[r2SCAN] SrLaIr (P3m1): calculated E_gap = 0.00 eV
[HSE06] antiperovskite Sr3PbO (Pm-3m): calculated E_gap = 0.17 eV
[revPBE0] Hg4Zn2S3Se3 (P3m1): calculated E_gap = 1.13 eV
[HSE06] magnesium pyroarsenate (C2/m), at 15 GPa: calculated E_gap = 6.21 eV
[MS0] C4F12P2 (P-1): calculated E_gap = 4.64 eV
[SOGGA11-X] RbHgScF6 (P312), -1.2% uniaxial strain along [11-20]: calculated E_gap = 7.72 eV
[r²SCAN0] Ga3NAs2 (I-4m2), +1.5% biaxial strain in the (001) plane, other dimensions held: calculated E_gap = 1.07 eV
[r²SCAN+SOC] NbRu2 (I4/mmm): calculated E_gap = 0.00 eV